Simulation summary

r²SCAN+rVV10 predicts that one CO molecule on free-standing monolayer 1H-MoS2 with a vacancy of one Mo and all its six S neighbours (in its physisorption well) (remark: the molecule can also react with the sheet) has a r(O-C) of the molecule of 1.136 Å, a displacement of the most displaced sheet atom of 0.00 Å and a net spin magnetisation of 6 μB.